| formula | symmetry | theory | bulk modulus B [GPa] | measured |
|---|---|---|---|---|
| V2CrZn | P4/mmm, #123 | r2SCAN | 169 | - |
| layered perovskite distrontium ruthenate | I4/mmm, #139 | r2SCAN | 147 | - |
| TiWP2 | Imm2, #44 | r2SCAN | 197 | - |
| Rb5AuCl4 | I4/mmm | r2SCAN+rVV10 | 17 | - |
| C18H24N4O8S2 | P-1, #2 | r2SCAN+rVV10 | 16 | - |
| wurtzite boron phosphide | - | r2SCAN | 170 | BP (zincblende, F-43m): bulk modulus = 170 GPa |
| Fe5Co6Al | Immm, #71 | r2SCAN | 201 | - |
| KGe3TaO9 | P-6c2, #188 | r2SCAN | 70 | - |
| Sc8C3O4N | R-3m | r2SCAN | 181 | - |
| MoPd2Ag | P4/mmm, #123 | r2SCAN | 176 | - |
| Gd3(BO3)S3 | P-1 | r2SCAN | 98 | - |
| Sc2ZrPtO | P4/mmm | r2SCAN | 154 | - |